DFT results

The band of the symmetric C-H stretch of CH3 bonded to Si (3 modes per cell) at the reacting site before the step O-SiMe3* + AlMe2(OiPr) → O-AlMe(OiPr)* + SiMe4 (earlier: SiMe3(NMe2) binds at O-H and loses NMe2 as HNMe2) on (101)-oriented alpha-cristobalite SiO₂ with 4.9 Q3 Si-OH surface sites per nm² (1.6 nm² cell) was studied in DFT (PBEsol) (remark: not checked against measurements; rough, from few k-points), where its infrared band strength per cell, summed over the two in-plane axes equals 7.0 km/mol.